Simulation summary

- Ba2Sr8Mg (space group C2/m, No. 12), (100)-oriented surface, film 8.3 angstroms in thickness: r²SCAN electronic density of states near the Fermi level (within about 0.2 eV) 1.418 states/eV per atom
- Sc2RuCo (space group Fm-3m, No. 225), (110)-oriented surface, film 6.6 angstroms in thickness: AM05 E_vac − EF 3.61 eV